r²SCAN gives Mn₅Ir (space group #65) a permittivity at 633 nm (ε1) of 8.3 and a permittivity at 633 nm (ε2) of 27.

r²SCAN+rVV10 gives Ba₈RhAu₂ (space group #12) a field gradient Vzz (Rh) of 3.98 ×10²¹ V/m² and a field gradient's asymmetry (Rh) of 0.82.

r²SCAN predicts that La₂PdCuAs₂O₂ (space group #115) has an electrons per atom (filled shells, Cu 3d) of 9.7, a band centre from the Fermi level (filled shells, Cu 3d) of -3.17 eV, an electrons per atom (filled shells, As 4s) of 1.7, a band centre from the Fermi level (filled shells, As 4s) of -11.36 eV, an electrons per atom (filled shells, As 4p) of 3.8 and a band centre from the Fermi level (filled shells, As 4p) of -3.28 eV.

r²SCAN+rVV10 gives Y₂IrTe (space group #160) a states at Fermi level with spin-orbit coupling of 0.63 per eV per atom.

r²SCAN gives Y₂TaPt₄Si₃ (space group #115) a mean interband ε2 from 800 to 2500 nm of 22.

r²SCAN predicts that VFeNiSi (space group F-43m) has a plasma frequency of 3.43 eV, a rms Fermi velocity of 2.90 ×10⁵ m/s, a resistivity times mean free path of 12.6 ×10⁻¹⁶ Ω m² and a spin polarisation of current of 26 %.

HSE06 gives gordonite (MgAl₂(PO₄)₂(OH)₂·8H₂O) a calculated least direct gap of 7.06 eV and a calculated band gap with spin-orbit coupling of 7.00 eV.

r²SCAN+rVV10 gives Ba₂Pd₃AuBi₄ (space group #115) a colour CIELAB (L*) of 72, a colour CIELAB (a*) of 2, a colour CIELAB (b*) of 4 and a colour CIELAB (C*) of 5.

r²SCAN predicts that TiRhZnAl (space group #216) has a bulk modulus of 167 GPa.

r²SCAN+rVV10 predicts that the 121Sb nuclear gamma resonance (NGR) spectrum of AgCu₂SbTe₄ (space group #121) has an isomer shift against InSb (Sb) of -1.86 mm/s, a quadrupole coupling (Sb) of -0.38 mm/s, a field gradient Vzz (Sb) of 0.86 ×10²¹ V/m² and a field gradient's asymmetry (Sb) of 0.00.

r²SCAN gives La₃Pd₂Pt₂Ge₄ (space group #71) a resistivity times mean free path along worst axis of 28.4 ×10⁻¹⁶ Ω m².

r²SCAN predicts that CeHO (space group #129) has a nearest neighbours (Ce–O) of 2.37 Å and a nearest neighbours (Ce–H) of 2.46 Å.